Computed values

Sc$_2$VIr$_5$B$_2$ in P4/mbm, no. 127, substitutional aluminum impurity at the boron site (Al$_{B}$), 1 in 8 by DFT-PBEsol (remark: doubtful) → net spin magnetisation per cell 0.000 μB
Na$_2$CoSnO$_4$ in P2/m, no. 10, substitutional fluorine impurity at the oxygen site (FO) (3-fold site), 1 in 16 by DFT (r2SCAN) → net spin magnetisation per cell 11.06 μB, highest spin magnetic moment among all atomic sites 2.497 μB
Na$_3$Mn$_2$SbO$_6$ in C2/m, no. 12, substitutional lead impurity at the manganese site (PbMn), 1 in 6 by DFT (r2SCAN) → net spin magnetisation per cell 5 μB, highest spin magnetic moment among all atomic sites 4.396 μB
Cs$_3$SbTe$_3$ in R3m, no. 160, substitutional lead impurity at the antimony site (PbSb), 1 in 4 by r2SCAN+rVV10 → net spin magnetisation per cell 1 μB, highest spin magnetic moment among all atomic sites 0.142 μB
Zn7S2Te5 in R3m, neutral Zn vacancy (site 6 of 7), 42-atom cell by DFT (r2SCAN) (remark: doubtful) → net spin magnetisation per cell 0.489 μB, highest spin magnetic moment among all atomic sites 0.084 μB
yttrium fluoroselenide (YSeF) in P2$_1$/m, no. 11, substitutional phosphorus impurity at the selenium site (PSe) (site 1 of 4), 6.25% P by RS-DDH → net spin magnetisation per cell 1 μB, highest spin magnetic moment among all atomic sites 0.312 μB
strontium metasilicate (SrSiO$_3$) in P$\bar{1}$, no. 2, substitutional lutetium impurity at the strontium site (LuSr) (site 3 of 3), 1 in 6 by DFT (r2SCAN) → net spin magnetisation per cell 1 μB, highest spin magnetic moment among all atomic sites 0.120 μB
W2CrTeO12 in P1, no. 1, O_{i}^0 defect, 32-atom cell by r2SCAN+rVV10 → net spin magnetisation per cell 2 μB, highest spin magnetic moment among all atomic sites 0.781 μB